Calculations on the reaction SiH3Cl(g) → SiH2Cl* + H* (dissociative adsorption) at the two atoms of the upper terrace's last dimer (bare Si and bare Si) on otherwise H-terminated Si(001)-(2×1) with rebonded SB steps (surface supercell of 4.73 nm²) with r²SCAN+rVV10 yield a length of the new Si-Si bond in the product of 2.33 Å and a length of the new H-Si bond in the product of 1.50 Å.